Computed values

Crystal	Method	Density of states N(E) averaged over approximately E_F ± 0.2 eV [states/eV per atom]
WC-type tantalum(III) nitride	r²SCAN	0.027